Computed values

HSE12 gives Ta2PdS6 [C2/m] a density of states within about 0.4 eV of the Fermi energy of 0.020 states/eV per atom.

GGA-PBEsol gives the point defect S_N (site 2 of 2) in Ga6N2PAs3 [P1] (1 in 4) a density of states within about 0.4 eV of the Fermi energy of 0.103 states/eV per atom.

GGA-PBEsol gives the point defect Si_O in pyrite-type RuO2 (3.12% Si) a density of states within about 0.4 eV of the Fermi energy of 0.536 states/eV per atom.

r²SCAN gives the point defect Cu_Ni in Mo2RuNi [P4/mmm] (1 in 8) a density of states within about 0.4 eV of the Fermi energy of 0.639 states/eV per atom.

HSE12s predicts that ZrPdIn5 [P4/mmm] has a density of states within about 0.4 eV of the Fermi energy of 0.382 states/eV per atom.

r2SCAN+SOC gives the point defect Sb_P (4-fold site) in Ca2Pt7GaP3 [F222] (1 in 12) a density of states within about 0.4 eV of the Fermi energy of 0.328 states/eV per atom.

HSE gives YZr2N3 [P-3m1] a density of states within about 0.4 eV of the Fermi energy of 0.241 states/eV per atom.

r2SCAN+SOC gives RuPdAs [F-43m] a density of states within about 0.4 eV of the Fermi energy of 0.524 states/eV per atom.